Simulation summary

monoclinic SrPb$_2$O$_2$Cl$_2$ (C2/m, #12)
functional: DFT (LDA)
volume: 22.5 Å³ per atom

orthorhombic BaPdGaGe$_2$ (Fmm2, #42)
functional: DFT (r2SCAN)
volume: 21.9 Å³ per atom